DFT results

r2SCAN meta-GGA predicts that polar orthorhombic (Pca21) HfO2 ((001) film at -1% biaxial strain, uniform polarization reversal with oxygen crossing the cation planes, through Pbcm) (remark: not checked against measurements) has a polarization switching barrier of 180.6 meV per formula unit and a half of the polarisation reversal 2P_s along the c-axis of 68.4 μC cm⁻². r2SCAN ΔSCF on r2SCAN+rVV10 geometries predicts that a surface Al atom (bonded to 3 O, and to C of the adsorbate; 0.5 Å above the adsorbate-free surface's top heavy atom; one of 2 alike) beside reacted InMe3 (split into CH3In (on O) and 2 × CH3 (on Al)) on pristine (0001) facet of α-phase Al2O3 (at a coverage of 0.73/nm²) (remark: its lab check passed, but had no case like this; its calibration, in a metal, may not carry over; other products may be lower) has an Al 2p3/2 core-level binding energy (CLBE, from the surface's pre-adsorption vacuum level, aligned to one measured peak) of 77.75 eV.